We ran DFT-PBEsol on a neutral Co self-interstitial in PbCo2F6 (P-31m) (27-atom simulation cell) and found that its total spin magnetic moment of the cell is 19 μB and its highest spin moment of any atom is 2.445 μB.

We ran DFT-PBEsol on Ni3Pt3Al2 (Fmmm) and found that its longitudinal wave speed cL in a polycrystal is 5.215 km s⁻¹, its shear sound speed (polycrystalline) is 2.757 km s⁻¹ and its Debye temperature ΘD from the average sound velocity is 391.8 K.

When a (100)-oriented film of KNa2VO4 (film thickness ~14 Å, plane indexed on the ordered lattice, Se replacing the outermost O atoms) is calculated with vdW-DF3-opt2, the VBM depth below vacuum is 6.22 eV.

We ran PBEsol+D3 on AlIn3O6 (Cm) and found that its computed Eg is 1.12 eV.

When Sn substituting for Al in Sr3ZrAl2O9 (P-3m1) (1 in 4) is calculated with PET-OMat-S (machine-learned potential), the substitution energy is 2.18 eV.

When a substitutional P impurity at the Te site in Sc5Si2Te (Fmmm) (substitution level 1/4) is calculated with DFT-r2SCAN, the unit cell dimension a is 10.07 angstrom, the length of lattice vector b is 10.06 angstrom, the length of lattice vector c is 12.82 angstrom, the average distance from the dopant site to its 10 nearest neighbors is 2.963 angstrom and the lattice volume change on a per-atom basis is -2.114 %.

When Ca2Zn3Ga4Al (P-4m2) is calculated with DFT-r2SCAN, the unit cell dimension a is 4.113 angstrom and the length of lattice vector c is 11.15 angstrom.

When a neutral O vacancy (4-fold site) in In2TiO5 (Cmcm) (32-atom cell) is calculated with DFT-HSE06, the mean outward relaxation of the nearest neighbours around the defect is -0.006 angstrom and the maximum host-atom displacement Δr_max is 0.395 angstrom.

We ran SevenNet-l3i5 (machine-learned potential) on CdSn5Te6 (C2/m) and found that its cell volume per atom is 32.2 Å³/atom.

We ran DFT (LDA) on a (100) slab of BaMgCu (P4/nmm) (film 10.8 angstroms in thickness) and found that its density of states within about 0.2 eV of the Fermi energy is 0.791 states/eV per atom.

We ran DFT-r2SCAN on a neutral Ti vacancy (8-fold site) in Ti3Co5B2 (P4/mbm) (40-atom cell) and found that its mean outward relaxation of the nearest neighbours around the defect is -0.041 angstrom and its maximum host-atom displacement Δr_max is 0.100 angstrom.

We ran DFT-PBEsol on a (11-20) slab of Au5CuSn6 (P-31m) (film 7.4 angstroms in thickness) (remark: doubtful) and found that its density of states within about 0.2 eV of the Fermi energy is 0.539 states/eV per atom.

We ran WC on a (110) slab of Rb2PdCl3I (Amm2) (film 4.1 angstroms in thickness) and found that its EA is 3.70 eV.

When a substitutional Co impurity at the Ni site in kullerudite (NiSe2) (substitution level 1/8) is calculated with DFT-PBEsol, the substitution energy is -0.25 eV.

We ran DFT-r2SCAN on a (110) slab of Ti5Pt4Pd (P4/mmm) (film 5.9 angstroms in thickness) and found that its surface energy γ is 2.12 J/m2.

When a (11-20) slab of LaIrAs2 (R-3m) (film 4.1 angstroms in thickness) is calculated with DFT-HSE06, the E_vac − EF is 3.80 eV.

We ran DFT-r2SCAN on a (11-20)-oriented film of PtB (ca. 9 Å thick, outermost platinum exchanged for silver) and found that its E_vac − EF is 3.92 eV.

When the (10-10) surface of Mn6Ge2P (P-62m) (5.5 Å film) is calculated with r²SCAN+rVV10, the E_vac − EF is 4.37 eV.

We ran MACE-MPA-0 (machine-learned potential) on a neutral missing Mg atom (13-fold site) in Mg3Ag2Ga4Al2 (P-3m1) (vs. pure elements, 44 atoms/cell) and found that its energy of formation is 0.84 eV.

When a substitutional Se impurity at the Te site (site 1 of 3) in a sheet of Ta2Te3 (substitution level 1/18) is calculated with DFT-r2SCAN, the E_vac − EF is 4.48 eV.

When HfSn4SSe9 (Cm) is calculated with r²SCAN+D3(BJ), the harmonic average of the effective mass of holes over crystal directions is 0.369 m₀.

We ran DFT-r2SCAN on Hf2VN2 (C2/m) and found that its formation enthalpy is -1.51 eV atom⁻¹.

When RbKMn2Cl6 (Cmmm) is calculated with DFT-PBEsol, the GH is 16.63 GPa, the polycrystalline Young's modulus (Hill) is 43.33 GPa, the highest spin moment of any atom is 4.443 μB, the ΔE_mix vs. P4/mbm KMnCl3 and P4/mbm RbMnCl3 is 2.286 meV/atom, the isotropic Poisson ratio (VRH) is 0.302 and the longitudinal wave speed cL in a polycrystal is 4.393 km s⁻¹.

We ran WC on Ir substituting for Co (next to 4 Al and 4 Co) in Co3Al (Fm-3m) (1 in 24) and found that its density of states within about 0.4 eV of the Fermi energy is 1.184 states/eV per atom, its spin polarization around the Fermi energy is -64.32 %, its total spin magnetic moment of the cell is 31.39 μB and its highest spin moment of any atom is 1.740 μB.